Within PET-OMAD-S (machine-learned potential), KIn6 [Pm-3m, #221] is found to have a stiffness matrix element C11 of 54.33 GPa, a stiffness matrix element C12 of 7.03 GPa and a stiffness matrix element C44 of -1.80 GPa.
K2ZnCl2Br2 [I4/mmm, #139] was studied in DFT-PBEsol (remark: doubtful), where its direction-averaged hole mass mh (harmonic mean) equals 1.654 m_e.
Within DFT-r2SCAN, MgHgGe2P4 [I-4] is found to have a direction-averaged hole mass mh (harmonic mean) of 0.275 m_e, a Voigt–Reuss–Hill shear modulus of 38.34 GPa, an E_Hill of 98.10 GPa, a stiffness matrix element C11 of 112.3 GPa and a stiffness matrix element C12 of 55.55 GPa.
Within DFT-r2SCAN, Sc3FeGa3Ge2 [P-62m, #189] is found to have a lattice parameter a of 6.652 Å, a c-axis length of 3.959 Å, a density of 5.965 g cm⁻³, an average nearest-neighbour interatomic distance of 2.583 Å, a minimum distance from Ga to its nearest neighbors of 2.509 Å and a longest Ga–X distance (X = first-shell neighbor) of 2.671 Å.
HgInGa4S8 [P-42m] (on the lattice of HgInGa4Se8) was studied in DFT-HSE06, where its calculated energy band gap equals 0.00 eV.
Within r2SCAN+rVV10, MoSn2S4Se2 [C2/m] (+1% biaxial strain in the (001) plane) is found to have a N(E) within ~0.2 eV of EF of 0.219 states/eV per atom, a degree of spin polarisation around EF of 70.05 %, a largest local spin magnetic moment μ_spin of 1.667 μB, a strain energy of 2.073 meV atom⁻¹ and a mean biaxial stress (tension positive) of 1.359 GPa.
Within PET-OMat-S (machine-learned potential), CsLaAs [Imm2, #44] is found to have a formation energy from the elements of -0.37 eV per atom.
ordered CuScSe1.75S0.25 [Imm2, #44] was studied in DFT-PBEsol, where its V/N equals 23.2 Å³ per atom.
Within DFT (LDA), MnCoNi2 [Pmmm, #47] (+1.5% (001) biaxial strain, out-of-plane dimension fixed) is found to have a magnetization M of 0.00 μB per atom.
Y2MnCuSi4 [Amm2, #38] was studied in DFT-PBEsol, where its N(E) within ~0.2 eV of EF equals 0.629 states/eV per atom, its degree of spin polarisation around EF equals -29.37 % and its largest local spin magnetic moment μ_spin equals 1.443 μB.
Within PET-OMat-S (machine-learned potential), Ru7Al2 [P-3m1] is found to have a stiffness matrix element C44 of 74.01 GPa, a Poisson's ratio νH in the Hill approximation of 0.327, an isotropic aggregate VP of 5.985 km/s, a transverse wave speed cT in a polycrystalline solid of 3.034 km/s and a Debye temperature (elastic) of 419.9 K.
HfRhGe [Pnma, #62] was studied in PET-OMAD-S (machine-learned potential), where its V/N equals 16.1 Å³ per atom.
Within DFT-PBEsol, Na2O8IBr [I-4m2] is found to have an effective mass of electrons of 0.65 m_e.
FrRb2Ag3Sb2 [R-3m] was studied in DFT-r2SCAN, where its effective mass of electrons equals 0.32 m_e.
Within PET-OMAD-S (machine-learned potential), CsGaCdCl6 [P312] is found to have a bulk modulus B of 18 GPa.
Within PET-OMat-S+D3(BJ) (machine-learned potential), Hg5ZnSTe5 [P3m1, #156] is found to have a Voigt–Reuss–Hill shear modulus of 12.81 GPa, an E_Hill of 34.86 GPa, a stiffness matrix element C11 of 58.45 GPa, a stiffness matrix element C12 of 35.35 GPa, a stiffness matrix element C13 of 28.54 GPa and a stiffness matrix element C33 of 75.72 GPa.
WReS2Te2 [Cm, #8] was studied in r2SCAN+D3(BJ)-ATM, where its V/N equals 21.9 Å³ per atom.
ordered Zn0.2Cd0.8S0.6Se0.4 [R3m, #160] was studied in DFT-r2SCAN, where its effective mass of electrons equals 0.13 m_e.
Within DFT-PBEsol, Hf2TaGe2 [P4/mbm] is found to have a lowest ω_opt(Γ) (< 0 if imaginary) of 85.84 cm⁻¹.
Within DFT-r2SCAN, Pb4Si7C [P3m1, #156] is found to have a formation energy from the elements of 0.67 eV per atom.
Pb2HgO2Cl2 [C2/m, #12] ((010) in-plane biaxial strain of +1.2%) was studied in r2SCAN+rVV10, where its lattice parameter a equals 11.94 Å, its unit cell dimension b equals 3.866 Å, its density equals 7.786 g cm⁻³, its average nearest-neighbour interatomic distance equals 2.424 Å and its ε⊥ (normal to the (010) plane) equals -1.156 %.
Within DFT-PBEsol, KH2PO3Se [Cm, #8] (under +2.4% shear between [100] and [010]) is found to have a strain energy of 0.623 meV atom⁻¹ and a shearing stress (τ) of 0.560 GPa.
Within PET-OMat-S (machine-learned potential), ordered Rb0.5Na0.5AgSe [C2/m, #12] is found to have a V/N of 36.4 Å³ per atom.
LaKF4 [P4/mmm, #123] was studied in DFT-r2SCAN (remark: doubtful), where its direction-averaged hole mass mh (harmonic mean) equals 2.746 m_e.